Simulation summary

crystal, symmetry, functional, theoretical minimum vertical gap between the valence and conduction bands [eV], lab value
monoclinic InSe, "C2/m, monoclinic", r2SCAN+rVV10, 1.55, "InSe (rhombohedral, R3m): smallest direct gap = 1.35 eV"